Calculated properties

Within harmonic transition-state theory on RPBE//rev-vdW-DF2, acac* + CH3OH* → Hacac* + CH3O* on Ru(10-15) (Hacac: acetylacetone (enol), acac: acetylacetonate) is found to have a log10 of the reverse reaction rate per site in s⁻¹ at unit coverages and 300 °C of 8.8.
Within harmonic transition-state theory on rev-vdW-DF2, MoO2I* → MoO2* + I* on the Si-terminated (10-11) surface of hexagonal MoSi2 (remark: this method missed its lab check on barriers; the surface itself rearranges; the barrier may be too low, as DFT didn't follow the whole path) is found to have a log10 of the reverse reaction rate per site in s⁻¹ at unit coverages and 300 °C of 4.8.
Within harmonic transition-state theory on optB88-vdW//rev-vdW-DF2, AlH3(N(CH3)3)(ads) → AlH2(N(CH3)3)(ads) + H(ads) on Rh(111) (remark: the same calculation in rev-vdW-DF2 missed its lab check on barriers; it probably has a faster way to split) is found to have a log10 of the reverse reaction rate per site in s⁻¹ at unit coverages and 300 °C of 12.4 and a log10 of the reactive sticking coefficient at 300 °C of 0.0.
the reaction Mo(CH2CHCCH2)* → Mo* + CH2CHCCH2* on Mo(110) was studied in harmonic transition-state theory on rev-vdW-DF2 (remark: this method missed its lab check on barriers), where its log10 of the reverse reaction rate per site in s⁻¹ at unit coverages and 300 °C equals 6.9.
the bond scission of adsorbed Ti(CH3)Cl2 that gives TiCl2* and CH3* on Si-terminated C54-type TiSi2(111) was studied in harmonic transition-state theory on rev-vdW-DF2 (remark: this method missed its lab check on barriers), where its log10 of the reverse reaction rate per site in s⁻¹ at unit coverages and 300 °C equals 8.1.